Simulation summary

[DFT-PBEsol] W in Im-3m, Ge on W's site at the 1/2⟨111⟩ edge dislocation, Burgers vector 1/2⟨111⟩, line along ⟨112⟩, glide plane (110), one defect per 7.7 Å of line: distance r from the core center, most stable site = 0.7 angstrom
[rev-vdW-DF2] clean Ir(111) single-crystal surface, ordered monolayer of the alkyne C10H18 (R-C≡CH → RCC* + ½ H2, R = octyl), 4.49 molecules per nm², 2 per cell (remark: this kind of calculation missed its lab check): adlayer thickness from the outermost atom of the uncoated surface to that of the adsorbates, disregarding hydrogen = 10.1 angstrom
[LAK on r²SCAN geometries] amorphous In-Ga-Zn oxide (In:Ga:Zn = 10:1:1), O atom (bonded to 2 In and 1 Ga at 1.86 to 2.12 Å), defect-free, quenched sample 7 (remark: such values missed their lab check; a learned potential made the glass): ¹⁷O NMR quadrupolar coupling parameter C_Q = 5.63 MHz
[DD-RSH-CAM] ferroelectric lithium tantalate, lithium-site palladium (PdLi): shortest Pd–O bond length, q = +3 = 1.94 angstrom, distance of the Pd atom from the lattice site, charge +3 = 0.33 angstrom, shortest Pd–O bond length, q = +1 = 2.18 angstrom, distance of the Pd atom from the lattice site, charge +1 = 0.14 angstrom, shortest Pd–O bond length, q = 0 = 2.19 angstrom, distance of the Pd atom from the lattice site, charge 0 = 0.07 angstrom
[LAK on r²SCAN geometries] InGaZnO₄ (amorphous), O atom (neighbours Ga at 1.80 Å (which has 3 O), Ga at 1.86 Å (5 O), Zn at 2.00 Å (4 O); 3.19 Å from the defect) at an O vacancy holding one H (charge 0; as H on metal; the missing O was bonded to 2 Ga and 1 Zn; nearest metals Ga at 1.7 Å, Ga at 1.8 Å, Zn at 2.0 Å, Zn at 3.8 Å and In at 3.8 Å) (remark: a learned potential made the glass; it may ionize in a larger cell; this form is never the stable one in HSE06): s contribution to the local spin moment in the PAW sphere = 0.007 electrons, p-electron spin moment of the atom within its PAW sphere = 0.076 electrons
[HSE06 on r²SCAN geometries] amorphous gallium zinc oxide with an atomic Ga:Zn ratio of 1:2, O atom (bonded to 3 Zn; 2.98 Å from the defect) at interstitial H (charge +1; as a hydroxyl; nearest metals Zn at 2.5 Å, Ga at 2.5 Å, Zn at 2.6 Å, Zn at 2.9 Å and Zn at 3.1 Å) (remark: such values missed their lab check; a learned potential made the glass): ¹⁷O NMR quadrupolar coupling parameter C_Q = 4.60 MHz
[HISS] interstitial O₂ molecule in a-InGaZnO of composition In:Ga:Zn = 4:2:3, at a site beside a void where it rests at charge 0 as a triplet O2 molecule, with O bonded to Zn at 2.32 Å, Zn at 2.37 Å, and O bonded to Zn at 2.23 Å, Fermi level at the conduction band minimum, against O2 gas (remark: a learned potential made the glass; not checked against measurements, and a related check on crystals missed; without dispersion; one site in one model; includes a lasting rearrangement of the glass): energy required to form the defect in charge state -1 = 0.20 eV
[HSE06 on r²SCAN geometries] amorphous In-Ga-Zn-O (In:Ga:Zn = 1:4:1), O atom (neighbours Ga at 1.79 Å (which has 4 O), Ga at 1.88 Å (5 O), Ga at 2.21 Å (5 O); 3.57 Å from the defect) at an O vacancy (charge +2; the missing O was bonded to 1 In, 2 Ga and 1 Zn; nearest metals In at 2.4 Å, Ga at 2.5 Å, Zn at 2.7 Å, Ga at 2.8 Å and Zn at 3.2 Å) (remark: such values missed their lab check; a learned potential made the glass; includes a lasting rearrangement of the glass): ¹⁷O NMR quadrupolar coupling parameter C_Q = -3.62 MHz, asymmetry η_Q of the quadrupole coupling tensor = 0.74
[DFT-r2SCAN] amorphous indium zinc oxide with an atomic In:Zn ratio of 2:1, In atom (bonded to 5 O; to 6 O without the defect; 3.01 Å from the defect) at interstitial H (charge -1; as H on metal; nearest metals In at 1.8 Å, In at 1.9 Å, In at 3.0 Å, In at 3.4 Å and Zn at 3.7 Å) (remark: such values missed their lab check, which had only other elements; a learned potential made the glass; usually not the lowest form at this charge; includes a lasting rearrangement of the glass; the sign means little, as η is near 1): ¹¹⁵In quadrupolar coupling constant C_Q = -180 MHz, asymmetry η_Q of the quadrupole coupling tensor = 0.94
[DFT-r2SCAN] monoclinic ZrO2 in P21/c, Cl on O's site next to Si on Zr's site, charge +1, on the O site with 3 Zr at 2.05 to 2.16 Å (remark: such values missed their lab check, which had only other elements): initial-state Zr 3d ΔBE referenced to the defect-free host (1 atom, distance to defect center 3.2 Å, algebraic minimum over 2 nonequivalent sites at that distance) = 0.22 eV, Zr 3d BE(defective) − BE(pristine), initial state only, single atom, higher-valued of 2 kinds of site at 3.2 Å from the defect centre = 0.29 eV, Zr 3d E_B(defective) − E_B(pristine) in the initial-state picture for an atom 3.3 Å from the defect centre = 0.04 eV, Zr 3d E_B(defective) − E_B(pristine) in the initial-state picture for an atom 3.5 Å from the defect centre = 0.23 eV, Zr 3d E_B(defective) − E_B(pristine) in the initial-state picture for an atom 4.0 Å from the defect centre = 0.12 eV
[DFT-r2SCAN] Sn substituting for Ru at the Σ3 (112)[1-10] symmetric tilt grain boundary in CsCl-type RuAl, substituting on the most open Ru site, one solute atom per 0.87 nm² (remark: not checked against measurements; the host has moments that may be an artifact): E_seg relative to a substitutional site in bulk RuAl (negative if bound) = -0.25 eV
[B3LYP-D4/C-PCM with 12 explicit outer waters] [Zr(C₇H₃NO₄)(OH)₂(H₂O)₂] (solvent: water), pentagonal bipyramidal, singlet, ligand bound by 2 carboxyl O and 1 ring N; ligand, in any protonation state: dipicolinate: mean coordination bond length ⟨Zr–O(carboxyl)⟩ = 2.226 angstrom, average Zr–N bond distance to the ligand ring = 2.350 angstrom, mean Zr–O(hydroxo) distance = 2.020 angstrom, mean Zr–O(H2O) bond length = 2.283 angstrom, number of hydrogen bonds donated to outer-sphere water molecules = 6, count of accepted hydrogen bonds from outer-sphere water = 5
[RPBE] S adatom on Al(110) (remark: not checked against measurements): atomic adsorption energy with respect to the isolated atom (negative means binding) = -4.588 eV
[HISS] substitutional gallium (Ga_Al) near the interface in an amorphous Al₂O₃-on-InGa₃Zn₂O₈ stack, both layers amorphous, 1.2 Å into the amorphous Al2O3 from interface 2, at a site bonded to 4 O (remark: one site in one model; shallow levels aren't counted; includes a wider rearrangement of the stack): charge state stable throughout the band gap of amorphous InGa₃Zn₂O₈ = 0.00 e
[DFT-r2SCAN] ZB indium phosphide, native phosphorus interstitial (Pᵢ), charge -1, C2 symmetry, local vibrational mode: the 2nd highest of 4 found about its light atoms (remark: may depend on the cell's size and k-points): mode kinetic energy fraction on the smaller contributor of 2 nearby In atoms = 0.02, displacement angle θ relative to ⟨110⟩ (defect P) = 12 degrees
[DFT-r2SCAN] La-doped Σ9 (114)[11̄0] symmetric tilt grain boundary in bcc Mo, one solute atom per 0.84 nm² (remark: not checked against measurements): solute energy at the most stable free-surface site on either side of the fracture, relative to substitutional solution in bulk Mo (negative = segregates) = -5.26 eV
[RPBE on r²SCAN geometries] orthorhombic dinickel silicide (Ni₂Si) in Pnma, nickel-site bismuth (BiNi), the lowest of the inequivalent sites, rich limits set by the pure elements or spontaneous vacancies, ignoring other compounds (remark: not checked against measurements): dissolution energy of Bi from bulk Bi (Ni-rich) = 5.20 eV, dissolution energy of Bi from bulk Bi (Si-rich) = 4.43 eV
[ωB97M-V/SMD//B3LYP-D4] the aqueous oxidation of the Si-Ge bond of Si(GeH3)2(OH)-GeH3 (a cluster model of SiGe) by H2SO5, 3 further explicit waters, etchant at 1 mol/L, its parts already together, multistep oxidation (remark: this method missed its lab check; the change with temperature is unreliable; ωB97M-V's barriers for Ge and SiGe are far above those from measured etch rates): ΔG‡ at 80 °C (maximum rise in G from the reactants or any prior minimum) = 92.7 kJ mol⁻¹, common logarithm of the transition-state theory (TST) rate per bond per second with 1 molar pre-associated etchant at 80 °C = -0.9, ΔG‡ at 130 °C (maximum rise in G from the reactants or any prior minimum) = 102.0 kJ mol⁻¹, common logarithm of the transition-state theory (TST) rate per bond per second with 1 molar pre-associated etchant at 130 °C = -0.3
[r²SCAN+rVV10] H/Si₀.₅Ge₀.₅(100)-(2×1) at a coverage of one H on each dimer atom, etch step (*GeH)(*Si)2SiH + H2O2(g) → (*GeH)(*Si)SiH(OH) + *Si(OH) (H2O2 breaking the Si-Si back bond), at the Si that starts bonded to H at 1.49, Si at 2.35, Si at 2.36 and Ge at 2.46 Å, whose 2.36 Å bond breaks, 1.22 nm² cell (remark: not checked against measurements; one random arrangement of the alloy): reaction energy ΔE_r (product relative to isolated reactants) = -4.27 eV
[PBEsol ΔSCF on r²SCAN+rVV10 geometries] a-HfO₂ with F coverage of 6.7 nm⁻², F atom (bonded to 4 Hf of the surface) of reacted NF3 (split into NO (with O from the slab, with no bond to the surface) and 3 × F (on Hf)), coverage 0.84 per nm² (remark: its lab check passed, but had no case like this; one small patch, and a learned potential made the glass; the surface is metastable, as it has a lower form; other products may be lower): F 1s core ionization energy (relative to the vacuum level of the surface with no adsorbate, calibrated using one experimental peak) = 691.19 eV
[r²SCAN molecular dynamics] H-passivated Si(111) (one H per top Si) after 5.2 per nm² of H-to-Cl exchange, one impact of a neutral 25 eV Ar atom, incident along the normal, on a line that passes 1.16 Å from Cl 2.0 Å above the top and 1.16 Å from Si 0.1 Å below the top, slab at 0 K, depths below the host's highest atom, negative above it (remark: one trajectory, not a mean): rise in potential energy 335.7 fs into the simulation = 9.47 eV, rise in potential energy 376 fs into the simulation = 9.35 eV
[LAK on r²SCAN geometries] amorphous In-Ga-Zn-O (In:Ga:Zn = 4:1:1), In atom (bonded to 6 O; 3.34 Å from the defect) at interstitial H (charge +1; as a hydroxyl; nearest metals Ga at 2.6 Å, In at 2.6 Å, In at 2.8 Å, In at 3.0 Å and In at 3.3 Å) (remark: such values missed their lab check, which had only other elements; a learned potential made the glass; the structure isn't a minimum in HSE06; includes a lasting rearrangement of the glass): ¹¹⁵In quadrupolar coupling constant C_Q = 101 MHz
[DFT-r2SCAN] WN in Pm-3m, interstitial S, most stable site, S takes a site of N and pushes that atom out, S next to 4 W and 8 N, host N displaced off the lattice sites (remark: rough, from a coarse k-mesh): V_rel = 14.1 Å3
[ωB97M-V/C-PCM//B3LYP-D4] aqueous cleavage of the Al-O bond of [AlF2(H2O)3-OH2]⁺ by water, 3 further explicit waters, in pure water, water exchange (remark: this method missed its lab check): ΔG(separated reactants → reactant complex) at 25 °C = -16.8 kJ mol⁻¹
[DD-r²SCAN] 2H-aluminum nitride, complex formed by a vacant nitrogen site and aluminum-site calcium (VN–CaAl), net spin 0 μB at charge 0 and 1 μB at charge -1 (remark: such values missed their lab check): E(q = 0, R_eq of q = -1) − E(q = 0, R_eq of q = 0) = 0.85 eV, Huang-Rhys parameter for charge state 0, from the relaxed geometry of charge state -1 = 16, effective mode energy in charge state 0, one-dimensional 0/-1 configuration coordinate = 47 meV, E(q = -1, R_eq of q = 0) − E(q = -1, R_eq of q = -1) = 0.85 eV, Huang-Rhys parameter for charge state -1, from the relaxed geometry of charge state 0 = 15, effective mode energy in charge state -1, one-dimensional 0/-1 configuration coordinate = 48 meV
[r²SCAN+rVV10//rev-vdW-DF2] the reaction (CH3)2NNH2* → N(CH3)2* + NH2* on Ru(0001) precovered with 4.9 C2H5 per nm², 1.02 nm² cell (remark: the same calculation in rev-vdW-DF2 missed its lab check on clean surfaces' barriers; the layer has a lower arrangement that the search missed; the barrier may be too high, as the path starts above the reactants' lowest state; the search may have missed a lower arrangement of the layer): forward activation barrier from the adsorbed reactant = 0.84 eV, ΔE_TS relative to the clean surface (gas-phase reference for both) = 1.37 eV
[ωB97X-D3(BJ)] pre-reaction complex of the gas-phase protolysis InCl₃ + CH₃C(O)OH → In(CH₃C(O)O)Cl₂ + HCl, singlet: d(H–Cl) for the bond formed by the reaction = 2.08 angstrom, MBO(H–Cl) for the bond formed during the reaction = 0.16
[DFT-PBEsol] Zn substituting for Ir at the Σ3 (111)[11̄0] symmetric tilt grain boundary in IrAl with the CsCl structure, one solute atom per 0.62 nm² (remark: not checked against measurements; the fracture surfaces are metastable): Rice-Wang ΔW_sep per solute, most favorable free-surface site on either side of the fracture (< 0 embrittling) = -1.73 eV
[RPBE at r²SCAN's lattice] wurtzite GaN in P63mc, B on Ga's site next to S on N's site, charge +1, Cs symmetry, local vibrational mode: the highest of 8: harmonic wavenumber ν̃ = 827 cm^-1
[DFT-HSE06] rutile SnO2 in P42/mnm, In on Sn's site next to N on O's site, charge +3, spin 1/2, about C1 symmetry, nucleus: Sn with 6 O at 2.01 to 2.16 Å, 3.18 Å from the atom with the most spin (remark: the isotropic part lacks core polarization): isotropic ¹¹⁹Sn hyperfine coupling constant A_iso = 22.6 MHz, A_dip(¹¹⁹Sn) (A∥ = A_iso + 2A_dip) = -1.31 MHz
[HSE06 ΔSCF on r²SCAN geometries] amorphous In-Ga-Zn-O (In:Ga:Zn = 3:1:2), nearest metal to an H on metal at an O vacancy holding two H (charge +2) (remark: not checked against measurements; a learned potential made the glass; some sites include a lasting rearrangement of the glass): site-to-site variation (1σ) in the In 3d core-level shift across the 4 sites where the atom in question is In = 0.30 eV
[LAK on r²SCAN geometries] amorphous indium gallium oxide with an atomic In:Ga ratio of 2:1, Ga atom (neighbours O at 1.83, 1.86, 1.88, 1.98 and 2.28 Å; nearest metal Ga at 2.88 Å; 2.76 Å from the defect) at interstitial H (charge +1; as a hydroxyl; nearest metals Ga at 2.4 Å, In at 2.6 Å, Ga at 2.7 Å, In at 2.7 Å and Ga at 2.8 Å) (remark: such values missed their lab check; a learned potential made the glass): C_Q(⁷¹Ga) = 22.1 MHz, asymmetry η_Q of the quadrupole coupling tensor = 0.64